compound	system	method	remark	result
interstitial O in amorphous In-Ga-Zn oxide (In:Ga:Zn = 5:1:6)	mean over sites	DD-PBE0 + transition-state theory with r²SCAN prefactors	a learned potential made the glass; not checked against measurements; it may sooner change its charge at most sites; a lower hop is often missed	log10 of the lowest-barrier hop rate per second, charge 0, O-O bond passing to another pair of O, at 100 °C -6.8; log10 of the lowest-barrier hop rate per second, charge 0, O-O bond passing to another pair of O, at 250 °C -1.1; log10 of the lowest-barrier hop rate per second, charge 0, O-O bond passing to another pair of O, at 400 °C 2.1
interstitial F in amorphous Ga-Zn-O with an Ga/Zn atomic ratio of 1/5	averaged across sites	HISS + transition-state theory with r²SCAN prefactors	a learned potential made the glass; not checked against measurements; a lower hop is often missed; one hop doesn't show how mobile it is	log10 Γ for the lowest-barrier hop of F to another site, Γ in s⁻¹, q = -1, 100 °C 1.1; log10 Γ for the lowest-barrier hop of F to another site, Γ in s⁻¹, q = -1, 250 °C 4.4; log10 Γ for the lowest-barrier hop of F to another site, Γ in s⁻¹, q = -1, 400 °C 6.2
V_O defect in amorphous In-Zn oxide, In/Zn = 1/3	averaged across sites	r²SCAN + transition-state theory	a learned potential made the glass; not checked against measurements	base-10 logarithm of the transition-state-theory rate (per second) for the lowest-barrier vacancy hop, q = +2, 100 °C 5.3
H interstitial in low-density amorphous InGaZnO₄ (5.53 g/cm³)	averaged across sites	DD-PBE0 + transition-state theory with r²SCAN prefactors	a learned potential made the glass; not checked against measurements; in r2SCAN it would probably ionise first at some sites	log10 hopping rate [s⁻¹], easiest (lowest-Ea) H hop among metals, charge -1, 100 °C 1.4; log10 hopping rate [s⁻¹], easiest (lowest-Ea) H hop among metals, charge -1, 250 °C 4.7; log10 hopping rate [s⁻¹], easiest (lowest-Ea) H hop among metals, charge -1, 400 °C 6.6
an interstitial N2 molecule in amorphous In-Ga-Zn oxide (In:Ga:Zn = 4:2:3)	mean over sites beside voids	DD-PBE0 + transition-state theory with r²SCAN prefactors	a learned potential made the glass; not checked against measurements; a lower hop is often missed; one hop doesn't show how mobile it is	decimal logarithm of the lowest-barrier N₂ hopping rate per second at 100 °C, charge 0 -13.5; decimal logarithm of the lowest-barrier N₂ hopping rate per second at 250 °C, charge 0 -6.0; decimal logarithm of the lowest-barrier N₂ hopping rate per second at 400 °C, charge 0 -1.9
interstitial N₂ in a-InGaZnO with In:Ga:Zn = 1:4:1	mean over near-void sites	r²SCAN + transition-state theory	a learned potential made the glass; not checked against measurements; a lower hop is often missed; one hop doesn't show how mobile it is	decimal logarithm of the lowest-barrier N₂ hopping rate per second at 100 °C, charge 0 -13.0; decimal logarithm of the lowest-barrier N₂ hopping rate per second at 250 °C, charge 0 -5.7; decimal logarithm of the lowest-barrier N₂ hopping rate per second at 400 °C, charge 0 -1.6
interstitial O in amorphous In-Zn-O with an In/Zn atomic ratio of 5/1	averaged across sites	HSE06 (relaxed in HSE06) + transition-state theory with r²SCAN prefactors	a learned potential made the glass; not checked against measurements; it may sooner change its charge at most sites; a lower hop is often missed	lg of the lowest-barrier migration-hop rate of the surplus oxide ion in s⁻¹, charge -2, at 100 °C 1.4; lg of the lowest-barrier migration-hop rate of the surplus oxide ion in s⁻¹, charge -2, at 250 °C 4.8; lg of the lowest-barrier migration-hop rate of the surplus oxide ion in s⁻¹, charge -2, at 400 °C 6.6
interstitial H in amorphous In2O3	mean over sites	r²SCAN + transition-state theory	a learned potential made the glass; not checked against measurements; leaves out hops that are too fast for the theory, which lowers the mean	log10 of the intersite proton jump rate in Hz at 400 °C, lowest-barrier hop between O sites, charge state +1 9.4
interstitial F in amorphous In-Ga-Zn-O with an In:Ga:Zn atomic ratio of 2:2:1	averaged across sites	HISS + transition-state theory with r²SCAN prefactors	a learned potential made the glass; not checked against measurements; a lower hop is often missed; one hop doesn't show how mobile it is	log10 Γ for the lowest-barrier hop of F to another site, Γ in s⁻¹, q = -1, 100 °C -0.1; log10 Γ for the lowest-barrier hop of F to another site, Γ in s⁻¹, q = -1, 250 °C 3.6; log10 Γ for the lowest-barrier hop of F to another site, Γ in s⁻¹, q = -1, 400 °C 5.6